* Sr3Bi2Se6 (R-3m, No. 166): HSE06+D3 energy of formation -1.46 eV per atom
* YGe2 (Cmmm, No. 65): r²SCAN energy of formation -0.61 eV per atom
* InRuO4 (11-1) (P21/c, No. 14): r²SCAN surface energy 0.97 J/m²
* Pr2Te4O11 (001) (C2/c, No. 15): HSE06, as a correction to r2SCAN (remark: 4f levels left out) electron affinity by HSE06 1.51 eV, ionisation energy by HSE06 6.27 eV
* La2Pd2Ge (C2/c, No. 15): r²SCAN density 8.27 g/cm³, energy above competing phases 41 meV/atom, cohesive energy 4.90 eV/atom, states at Fermi level 0.24 per eV per atom
* ordered Mg0.2Cd0.8Se (I-4, No. 82), V_Se^0, Se-rich: HSE06 defect formation energy 3.09 eV
* ordered Ga0.5Al0.5Sb (112) (P-4m2, No. 115): RPBE adsorption energy of whole H2O in RPBE -0.64 eV
* TaMoB2 (Amm2, No. 38): r²SCAN net moment 0.00 μB per atom
* MgCd2Se3 (Imm2, No. 44): the study of doping limits (r2SCAN, against HSE06's band edges) n-type doping limit below the conduction-band bottom -0.69 eV, p-type doping limit above the valence-band top 0.09 eV, lower doping limit -0.69 eV
* CaPtZn (130) (Cmcm, No. 63): r²SCAN surface energy 0.88 J/m²
* Ta5W3 (P4/mmm, No. 123): RPBE (remark: −2.00 eV on another face) adsorption energy of N by RPBE -2.55 eV
* ordered Ga0.25Al0.75N (Cm, No. 8): r²SCAN shear modulus 127 GPa, Young's modulus 317 GPa